According to r²SCAN, MgBeTe$_{2}$(210) in Pna2$_{1}$ has a surface energy of 0.3 J/m2. At the r2SCAN+rVV10 level, inverse perovskite Sr$_{3}$GeO(100) in Pnma shows a surface energy of 0.8 J/m2. According to GGA-PBEsol, NiAs-type IrSb(21$\bar{3}$0) has a surface energy of 1.2 J/m2. According to r²SCAN, chalcopyrite ZnGeSb$_{2}$(100) has a surface energy of 0.6 J/m2. At the GGA-PBEsol level, Hf$_{12}$Ti$_{8}$Be$_{2}$Ga$_{5}$Sb$_{9}$(11$\bar{2}$0) in P$\bar{6}$2m shows a surface energy of 1.7 J/m2. At the r²SCAN level, ZnSi$_{2}$As$_{2}$Te$_{2}$(201) in P$\bar{4}$2$_{1}$m (remark: perhaps lowered by a distortion) shows a surface energy of 0.5 J/m2. According to r²SCAN, Ni$_{10}$Ge$_{2}$SbO$_{16}$(10$\bar{1}$7) in R$\bar{3}$m has a surface energy of 1.0 J/m2. At the r2SCAN+rVV10 level, InAl$_{4}$Bi$_{2}$Sb$_{3}$(10$\bar{1}$4) in R3m shows a surface energy of 0.8 J/m2. At the GGA-PBEsol level, the (10-13) surface of C40 NbSi2 in P6222 shows a surface energy of 2.5 J/m2. At the r2SCAN+rVV10 level, Ba$_{4}$PdSb$_{2}$(103) in I$\bar{4}$2d shows a surface energy of 0.6 J/m2. According to r²SCAN, ErWB$_{4}$(100) in Pbam has a surface energy of 2.9 J/m2. According to r2SCAN+rVV10, Pt$_{4}$Ge$_{3}$Sb$_{2}$Te$_{3}$(010) in P1 has a surface energy of 1.1 J/m2.